First-principles data

Compound & System & Functional & Remark & Result \\
\hline
largely disordered IrTi/a-HfO$_2$ interface, with 2 O/nm² at the interface & - & r2SCAN & a learned potential made the glass & metal work function after separation from the dielectric 4.186 eV; unrelaxed W$_{ad}$ 4.614 J/m2 \\
Pb$_2$ZrTiO$_6$(110) [I4mm] [perovskite (100)] grown on Te(10$\bar{1}$0) [P3$_1$21] & - & r2SCAN+rVV10 with HSE06 band edges & - & valence band offset (film relative to the substrate) -1.30 eV \\
NiGe(101) [Pnma] grown on SrZn$_2$P$_2$(0001) [P$\bar{3}$m1] & - & r2SCAN+rVV10 & - & shortest nearest-neighbour distance across the interface 2.37 Å; interface dipole barrier 0.58 eV \\
Sb$_2$S$_3$(100) [Pnma] grown on ZnIn$_2$Se$_4$(100) [I$\bar{4}$] & - & r2SCAN+rVV10 with HSE06 band edges & - & valence band offset (film relative to the substrate) 0.96 eV; conduction band offset (film relative to the substrate) 0.93 eV \\
MgPd(110) [Pm$\bar{3}$m] on top of Ba$_2$PCl(10$\bar{1}$4) [R$\bar{3}$m] & - & r2SCAN+rVV10 with HSE06 band edges & this method failed a lab check: a barrier's change between two metals on one substrate & n-SBH 0.56 eV; p-SBH 1.25 eV \\
Mg$_x$Zn$_{1-x}$O (x = 0.1875)/ZnO (substrate: Cd$_{0.125}$Zn$_{0.875}$O(0001)) & - & HSE06 with spin–orbit coupling & - & conduction band offset (second layer relative to the first layer) -0.268 eV; calculated band gap E$_g$ of the first layer 2.866 eV; calculated band gap E$_g$ of the second layer 2.479 eV \\
Sc$_2$Se$_3$(001) [Fddd] grown on Y$_2$O$_3$(110) [Ia$\bar{3}$] & - & r2SCAN+rVV10 & - & work of separation 1.16 J/m2; shortest nearest-neighbour distance across the interface 1.97 Å; interface dipole barrier 1.88 eV \\
O as an interstitial at the interface of C49-TiSi2(021) on Si(110) & 1.19×10¹⁴ per cm² & r2SCAN & another sort of site lies lower; the contact is strongly strained; an idealized interface; this method failed its lab check & energy of the interstitial configuration in the interior of silicon, measured from the primary interface site 1.63 eV; energy of an interstitial at the interface relative to the main interface site 0.00 eV; energy cost of moving the impurity from the main interface site to a substitutional Si site in the bulk of C49-TiSi$_2$ 3.30 eV; ΔE for the interstitial in bulk C49-TiSi$_2$ vs. the main interface site 3.41 eV \\
GaAs(110) covered by Ni$_3$Si & - & r2SCAN with HSE06 band edges & this method failed its lab check & n-SBH 0.55 eV; p-SBH 0.67 eV \\
Pt(001) on Si3N4(0001) (β-silicon nitride structure) & - & r2SCAN+rVV10 with HSE06 band edges & - & n-SBH 4.19 eV \\
Cmcm CrB(111) on Cmcm KCuO2(010) & - & r2SCAN+rVV10 & - & shortest nearest-neighbour distance across the interface 3.19 Å; interface dipole barrier 2.11 eV \\
Pt(111) on top of ThO$_2$(110) & - & r2SCAN+rVV10 & - & film–substrate separation 2.30 Å \\
CdZnTe$_2$(110) covered by Pt & - & r2SCAN & - & interfacial energy σ 0.40 J/m2 \\
Sc$_2$C(0001) [P$\bar{3}$m1] grown on LaAsTe(001) [Pnma] & - & r2SCAN+rVV10 & - & shortest nearest-neighbour distance across the interface 2.65 Å; interface dipole barrier 0.74 eV \\
Ni$_3$B(001) [Pnma] grown on HgCdO$_2$(100) [C2/m] & - & r2SCAN+rVV10 & this method failed a lab check: work of separation & work of separation 2.34 J/m2 \\
TiAl(101) on YPO4(100) (zircon structure) & - & r2SCAN+rVV10 & - & film–substrate separation 1.91 Å \\
La$_2$O$_3$(0001) [P$\bar{3}$m1] grown on PbSe(111) [Fm$\bar{3}$m] & - & r2SCAN+rVV10 with HSE06 band edges & - & valence band offset (film relative to the substrate) -3.01 eV \\
Rh(100) [Fm$\bar{3}$m] grown on Sr$_3$Ti$_2$O$_7$(001) [I4/mmm] & - & r2SCAN+rVV10 & - & shortest nearest-neighbour distance across the interface 2.18 Å; interface dipole barrier 3.21 eV \\
R-3m KPrS2(10-14) on C2/c Ta2O5(100) & - & r2SCAN+rVV10 with HSE06 band edges & 4f levels left out & valence band offset (film relative to the substrate) 2.32 eV; conduction band offset (film relative to the substrate) 0.71 eV \\
interfacial gallium impurity on silicon lattice sites, NiSi(010) on Si(001) & at a coverage of 0.84 × 10¹⁴ atoms cm⁻² & r2SCAN & an idealized interface; this method failed its lab check & solute segregation energy ΔE$_{seg}$ referenced to a bulk-like site in Si -0.92 eV; ΔE$_{seg}$ (NiSi bulk → interface) -0.22 eV; n-SBH shift relative to the undoped interface 0.02 eV \\
crystalline WZr on amorphous Al2O3 with 4.5 O/nm² between them & - & r2SCAN with HSE06 band edges & a learned potential made the glass; doubtful & p-SBH 4.674 eV \\
ZrRh$_3$(111) [Pm$\bar{3}$m] grown on BaGeO$_3$(001) [P2$_1$2$_1$2$_1$] & - & r2SCAN+rVV10 & - & shortest nearest-neighbour distance across the interface 2.13 Å; interface dipole barrier 2.91 eV \\
a-Si$_{0.6}$Zr$_{0.4}$O$_2$/4H-SiC & - & r2SCAN with hybrid band edges & a learned potential made the glass; this method failed a lab check: barrier for electrons & conduction-edge offset (barrier for electrons) 2.014 eV \\
Sm$_2$O$_2$Te(103) [I4/mmm] grown on GaAs(110) [F$\bar{4}$3m] & - & r2SCAN+rVV10 & - & work of separation 0.59 J/m2; shortest nearest-neighbour distance across the interface 2.00 Å; interface dipole barrier -0.92 eV \\